Simulation summary

Compound; Space group; Case; Functional; Remark; A_iso(¹⁷⁷Hf) [MHz]; Axial hyperfine constant b of hafnium-177 with A∥ = a + 2b [MHz]
monoclinic HfO2; P21/c; interstitial Ti, charge -1, spin 1/2, about C1 symmetry, nucleus: Hf with 7 O at 2.03 to 2.25 Å, 5.15 Å from the atom with the most spin; DD-PBE0 on HSE06 geometries; "hardly checked against measurements for such a metal; the orbital term is left out, and may be large; the isotropic part lacks core polarization"; 14.9; 0.44